## tetragonal Ta2AgAl5 (space group P4/mmm), neutral tantalum on the aluminum site (next to 8 Al and 4 Ta), pure-element reservoirs, 32-atom supercell
GGA-PBE results
ΔE_f: 0.24 eV

## orthorhombic ordered Hf0.5Ti0.5O2(010) surface (space group P2_12_12), slab thickness = 10.1 Å
GGA-PBEsol results
calculated band gap: 2.88 eV
observed: Hf0.5Ti0.5O2 (orthorhombic, Pbcn): optical gap 3.42 eV (film, as deposited, indirect allowed transition, XPS Hf:Ti 0.48:0.52, optical absorption)